S<sub>4</sub>SnTa, atomically thin sheet by GGA-PBE → work function φ 5.48 eV
tetragonal ordered InSe<sub>0.5</sub>S<sub>0.5</sub> in No. 123 by SCAN (remark: doubtful: it includes the strain energy of another functional's geometry) → energy relative to the composition-weighted average of InSe and InS in their Fm-3m forms 8.366 meV atom⁻¹
HInO2 in Pmn21, (100) surface, 4.9 Å film by GGA-PBEsol → slab thickness between the outermost nuclei 3.541 angstrom, minimum distance between any two atoms 1.052 angstrom
TiNbMo2 in Imm2, (010) surface, 6.6 Å film by WC → calculated E<sub>gap</sub> 0.00 eV
monoclinic ordered Sn<sub>0.5</sub>Ge<sub>0.5</sub>S<sub>2</sub> in No. 10, atomically thin sheet, 2 monolayers by HSE06@PBE → IP 7.02 eV
GeSb2Te4 in R3m, sheet, 1 layer by r²SCAN (remark: doubtful: it includes the strain energy of another functional's geometry) → heat of formation -0.08 eV atom⁻¹
cubic ordered Sn<sub>0.625</sub>Si<sub>0.375</sub> in No. 215 by GGA-PBE → heat of formation 0.14 eV atom⁻¹
half-Heusler AuScSn in No. 216 by PET-OMat-S (machine-learned potential) → isotropic shear modulus μ (Hill approximation) 39.69 GPa, E<sub>VRH</sub> 103.3 GPa, elastic stiffness coefficient c<sub>11</sub> 121.0 GPa, elastic stiffness coefficient c<sub>12</sub> 69.55 GPa, elastic stiffness coefficient c<sub>44</sub> 53.12 GPa, ν (Hill average) 0.301
rhombohedral OsPt<sub>4</sub>(10-11) slab in No. 166, thickness t = 9.5 Å by GGA-PBEsol → work function φ 5.57 eV
Co4GeSi3 in R3, neutral Si-on-Co antisite (next to 6 Co, 1 Ge and 6 Si), 32-atom cell, from the pure elements by GGA-PBE → ΔE<sub>f</sub> 3.31 eV
rhombohedral Cs<sub>4</sub>HfI<sub>12</sub>Zr in No. 166 by GGA-PBEsol → heat of formation -1.47 eV atom⁻¹
tetragonal Co<sub>9</sub>S<sub>8</sub> in No. 139, oxygen dopant on a sulfur site (OS) (5-fold site), site fraction 1/16 by GGA-PBEsol → energy of substitution 0.96 eV
TiNiSi4 in R-3m, (11-20) surface, 5.5 Å film by r²SCAN → near-Fermi-level density of states (DOS, window half-width ≈ 0.2 eV) 0.485 states/eV per atom
trigonal HfSSe in No. 164, bromine dopant on a selenium site (BrSe) (site 1 of 2), site fraction 1/16 by PBE+D3(BJ) (remark: doubtful) → net spin magnetisation per cell 0.243 μB, highest spin moment of any atom 0.026 μB
Pd, film, in (10-10) orientation,, ~14 Å thick, outermost Pd replaced by Ag by GGA-PBE → calculated E<sub>gap</sub> 0.00 eV
MgZnF4 in Cmmm, (010) surface, 13.5 Å film by GGA-PBE → surface energy γ 0.51 J m-2
Ge4Bi3SbSe10 in Pm by PET-OMat-S (machine-learned potential) → maximum zone-centre phonon frequency ω<sub>max</sub> of the modelled cell 200.4 cm-1, energy relative to the composition-weighted average of Ge<sub>2</sub>Sb<sub>2</sub>Se<sub>5</sub> and Ge<sub>2</sub>Bi<sub>2</sub>Se<sub>5</sub> in their Cm forms 0.797 meV atom⁻¹
TlIn2P3 in P3m1, (11-20) surface, 8.4 Å film by GGA-PBE (remark: doubtful: it includes the strain energy of another functional's geometry) → surface energy γ 0.53 J m-2
defect chalcopyrite Ga<sub>2</sub>HgS<sub>4</sub>, zinc dopant on a mercury site (ZnHg), site fraction 1/5 by GGA-PBE → energy of substitution -1.24 eV
diamond-cubic Ge(001) slab in No. 227, hydrogen-terminated film, 10.1 Å thick by MACE-MPA-0 (machine-learned potential) → surface formation energy with respect to the bulk and H<sub>2</sub> molecules 0.561 J m-2
rhombohedral ordered InP<sub>0.2</sub>As<sub>0.8</sub>(11-20) slab in No. 160, thickness t = 8.6 Å by r²SCAN → IP 5.20 eV
monoclinic ordered Mg<sub>0.5</sub>Zn<sub>0.5</sub>O in No. 8, manganese dopant on a magnesium site (MnMg) (site 1 of 2), site fraction 1/9 by LDA → net spin magnetisation per cell 5 μB, highest spin moment of any atom 4.662 μB
I-Cu<sub>2</sub>S<sub>4</sub>W by LDA → average volume per atom 19.5 A^3/atom
KAgBr2 in P-3m1, (10-10) surface, 7.3 Å film by PBE+D3 → IP 5.42 eV